Simulation summary

In4SnTe4 (space group Pa-3) by r2SCAN+rVV10 → E_f -0.37 eV per atom
Ti22Ta2O49 (space group Pmm2) by r2SCANh → E_f -3.30 eV per atom
Mg4As2O (space group I4/mmm) by r2SCAN+rVV10 → E_f -1.35 eV per atom
NdRuSiF (space group P4/nmm) by r2SCAN → E_f -2.02 eV per atom